Computed values

lanthanum palladium tin germanide La2Pd3Sn4Ge [P-4m2] / r2SCAN / energy of formation -0.74 eV/atom
intermetallic ScAg3Zn8 [P3m1] / r2SCAN / energy of formation -0.14 eV/atom
cadmium selenide CdSe [P63/m] / r2SCAN+rVV10 / energy of formation -0.60 eV/atom; vs measured: CdSe (α, P63mc): formation enthalpy = -143.1 kJ/mol (298 K)
lithium tantalum boride LiTa3B8 [P6/mmm] / r2SCAN / energy of formation -0.61 eV/atom
Rb2EuP2O7 [C2/c] / r2SCAN / energy of formation -2.69 eV/atom
intermetallic La4RhAl [F-43m] / r2SCAN / energy of formation -0.47 eV/atom
intermetallic Ta4Nb4V [I4/mmm] / r2SCAN / energy of formation 0.00 eV/atom
C12H16Br2 [P21/c] / r2SCAN+rVV10 / energy of formation -0.11 eV/atom
rubidium lanthanum copper arsenide RbLaCu2As2 [P-3m1] / r2SCAN / energy of formation -0.81 eV/atom
Mn2RhPt [P4/mmm] / r2SCAN / energy of formation -0.60 eV/atom
strontium indium germanide Sr4InGe [C2/c] / r2SCAN / energy of formation -0.48 eV/atom
KCuMgS2 [P2/c] / r2SCAN / energy of formation -1.18 eV/atom
C15H12N2O2 [Cc] / r2SCAN+rVV10 / energy of formation -0.06 eV/atom
tantalum platinum sulfide Ta2PtS5 [Cmcm] / r2SCAN+rVV10 / energy of formation -0.94 eV/atom
cesium lanthanum iron phosphide CsLaFe4P4 [P4/mmm] / r2SCAN / energy of formation -0.71 eV/atom
Sc2SbSe [Pmma] / r2SCAN / energy of formation -1.44 eV/atom
intermetallic ZrPd9In2 [P4/mmm] / r2SCAN / energy of formation -0.63 eV/atom
palladium platinum silver boride PdPtAgB [R3m] / r2SCAN / energy of formation -0.16 eV/atom
intermetallic Ca5Cu2Cd [I4/mcm] / r2SCAN / energy of formation -0.17 eV/atom
BaNiAs [P63/mmc] / r2SCAN / energy of formation -0.81 eV/atom
PbNiUO6 [P312] / r2SCAN+U / energy of formation -1.99 eV/atom
thallium cerium iodide Tl2CeI6 [R-3] / r2SCAN+rVV10 / energy of formation -1.04 eV/atom
intermetallic La3Cu3Ga2 [Cmcm] / r2SCAN / energy of formation -0.39 eV/atom
yttrium silver manganese chloride YAgMnCl6 [P-31c] / r2SCAN+U+rVV10 / energy of formation -1.83 eV/atom